DFT results

## WRh₃ [P6₃/mmc, hexagonal], W-site Ga (GaW), dopant: Ga, 16.7%
HSE06 hybrid DFT results
density of states within about 0.4 eV of the Fermi energy: 0.506 states/eV per atom